DFT results

Crystal & Space group & Method & Remark & ΔE_mix vs. P3m1 CdHgTe2 and P3m1 ZnHgTe2 [meV atom⁻¹] \\
\hline
ZnCdHg2Te4 & Cm & optPBE-vdW & doubtful: it includes the strain energy of another functional's geometry & -0.872 \\